First-principles data

crystal  case  theory  length of the new Ge-Si bond in the product [Å]  length of the new Cl-Si bond in the product [Å]
Si(001)-(2×1):H surface with SB steps of the rebonded type, bare only at the reaction site  reaction GeCl4(g) → GeCl3* + Cl* (dissociative adsorption) at two neighbouring rebonded atoms at a step's foot (bare Si and bare Si), in-plane supercell area 4.73 nm²  r2SCAN+rVV10  2.40  2.08